DFT results

Compound & Symmetry & Theory & Electronic density of states at the Fermi level N(E$_{F}$) [per eV per atom] \\
\hline
tetragonal Ba$_{2}$MgAl$_{3}$Sn$_{4}$ & P$\bar{4}$m2, tetragonal & r2SCAN meta-GGA & 0.28 \\